Q: What does HSE06 give for the (110) facet of Na$_{2}$VO(P$_{2}$O$_{7}$) (P2$_{1}$/c) (outermost layer O, subsurface O and O, from the bulk band edges)?
A: The ionization energy is 8.29 eV.

Q: What does HSE06 give for the stannite copper manganese tin selenide (110) surface (I-42m) (outermost layer MnSnSe$_{2}$, subsurface Cu$_{2}$Se$_{2}$, from the bulk band edges)?
A: The ionization energy is 5.48 eV.

Task: estimate the HSE06 result for the MgHgS$_{2}$ (01-18) surface (R3m) (outermost layer HgS (out of MgHgS$_{2}$), subsurface MgHgS$_{2}$, from the bulk band edges).
Answer: ionization energy 6.56 eV

Q: What does HSE06 give for the (001) surface of Rb2AgCl3 (Pnma) (ending in Rb over Cl, from the bulk band edges)?
A: The ionization energy is 6.12 eV.